Calculations on NiAgCu3Al2 (Cm) with PBEsol (remark: doubtful: the cell and its end members may not have kept one structure) yield an energy of mixing from Ag2Cu3Al2 and Ni2Cu3Al2 in the C2/m structure of 17.86 meV/atom.